1. Au4CuSr2Ge3 [P-4m2]: r²SCAN free-carrier plasma energy without interband screening 4.51 eV, lowest principal unscreened plasma frequency 3.63 eV, lowest plasmon energy 12.50 eV, solar energy absorption of an opaque layer 41 %, visible light transmittance of a 10 nm film 24 %, bandwidth of hyperbolic dispersion 0.00 eV
2. AuRb2H [Cmcm]: r²SCAN+rVV10 mean atomic volume 32 Å³/atom
3. W3CrB2 [Fmm2]: r²SCAN 5d-projected electron count per W site in the occupied bands 4.9, W 5d-band center vs. E_F (occupied states) -3.47 eV, 3d-projected electron count per Cr site in the occupied bands 5.1, Cr 3d-band center vs. E_F (occupied states) -2.30 eV, 2p-projected electron count per B site in the occupied bands 2.6, B 2p-band center vs. E_F (occupied states) -4.62 eV
4. C14H18ClN3O4 [P-1]: r²SCAN+rVV10 electron effective mass 28.00 m_e